Simulation summary

Q: What does GGA-PBE give for the (100) surface of NiFe (C2/m) (12.3 Å film)?
A: The DOS within ~0.2 eV of E_F is 1.034 states/eV per atom, the spin polarization around the Fermi energy is -68.54 % and the largest on-site spin moment is 2.811 μ_B.

Task: estimate the revPBE result for a (001) film of CdO (about 7 Å thick) (remark: doubtful).
Answer: DOS within ~0.2 eV of E_F 0.050 states/eV per atom

Q: What does RPBE give for HfMoC (P3m1)?
A: The DOS within ~0.2 eV of E_F is 0.632 states/eV per atom and the mean carrier speed at the Fermi energy is 2.076 10⁵ m/s.

Q: What does DFT-LDA give for Ca3Au(100) surface (Pnma, #62) (7.8 Å film) (remark: doubtful)?
A: The DOS within ~0.2 eV of E_F is 0.819 states/eV per atom.

Q: What does DFT-LDA give for a sheet of PbGeCTe (P3m1) (3 layers)?
A: The DOS within ~0.2 eV of E_F is 0.230 states/eV per atom.

Task: estimate the LDA (VWN) result for TiSnSe4 (P2/m).
Answer: DOS within ~0.2 eV of E_F 0.313 states/eV per atom

Q: What does GGA-PBEsol give for Li2AuSn(110) surface (F-43m, #216) (9.1 Å film)?
A: The DOS within ~0.2 eV of E_F is 0.349 states/eV per atom.

Q: What does GGA-PBEsol give for CoNi2Si6(100) surface (Immm, #71) (5.7 Å film) (remark: doubtful)?
A: The DOS within ~0.2 eV of E_F is 0.510 states/eV per atom.